| Crystal | System | Theory | Remark | Electron work function [eV] |
|---|---|---|---|---|
| ZrSeTe | atomically thin sheet, +1% in-plane uniaxial strain perpendicular to the shortest lattice vector | LDA | - | 5.15 |
| WS2 | sheet, +6% uniaxial strain along a shortest lattice vector | rSCAN | - | 6.04 |
| Hf4S4Te3Se | atomically thin sheet | LDA | - | 4.97 |
| MoReS4 | atomically thin sheet | r²SCAN+SOC | - | 4.53 |
| Nb2SSe3 | atomically thin sheet | LDA | - | 5.97 |
| HfSTe | atomically thin sheet | LDA | - | 5.17 |
| SbI2 | atomically thin sheet | r2SCAN | - | 4.73 |
| HfZrSe10 | sheet, +1% biaxial strain in its plane | vdW-DF-cx | - | 5.16 |
| In2Sb2SeTe5 | atomically thin sheet | PBEsol | doubtful | 5.04 |
| tantalum disulfide (TaS2) | atomically thin sheet, in-plane strain: -2.4%, biaxial | PBE | - | 5.93 |
| TaNbMo2Se8 | atomically thin sheet | r2SCAN | - | 5.63 |
| Zr2VWS8 | atomically thin sheet | PBEsol | not the ground state | 5.53 |
| HfTaS2Te2 | atomically thin sheet | r2SCAN | - | 4.67 |
| WSeTe | sheet | LDA | doubtful | 4.83 |
| TiZrSnSe6 | atomically thin sheet | PBEsol | - | 5.57 |
| TaTeSe | atomically thin sheet, same cell size and shape as MoTeSe | LDA | - | 5.13 |
| TaWMoS6 | atomically thin sheet, in-plane strain: +2.4%, biaxial | PBEsol | - | 5.84 |
| SnTiS2Se2 | sheet | PBEsol | doubtful | 5.84 |
| HgSiCSe | atomically thin sheet, in-plane strain: +3%, biaxial | SCAN | doubtful | 4.36 |
| Ti2S2Se | atomically thin sheet | r2SCAN | - | 4.62 |
| NbWTe4 | sheet, +1% biaxial strain in its plane | PBE | - | 4.95 |
| AuGaSSe | atomically thin sheet, same cell size and shape as InGaSSe | PBEsol+D3(BJ) | doubtful | 5.13 |
| TiMoTe4 | sheet, on the lattice of WMoTe4 | PBEsol | - | 4.61 |
| HfSnTe4 | atomically thin sheet | r2SCAN | - | 5.43 |
| Mn2AsPS6 | atomically thin sheet, in-plane strain: +3%, biaxial | HSE06 | doubtful | 6.17 |
| CoO2 | sheet, +3.2% uniaxial strain in its plane, at right angles to a shortest lattice vector, other dimensions held | PBEsol | - | 7.57 |
| ZrHfSe2Te2 | atomically thin sheet | LDA | doubtful | 5.02 |
| ScInNb2S4Se4 | sheet | PBE | doubtful | 5.53 |
| AuInS2 | sheet | HSE06 | doubtful: this k-mesh is coarse for a metal | 4.18 |
| GeSc2S2Te2 | atomically thin sheet | LDA | doubtful | 5.62 |
| HfSnS2Se2 | atomically thin sheet, εyy = +3%, other strain components zero, y in-plane and ⊥ shortest lattice vector | PBE | doubtful | 5.85 |
| MoReTe4 | sheet | PBE | - | 4.42 |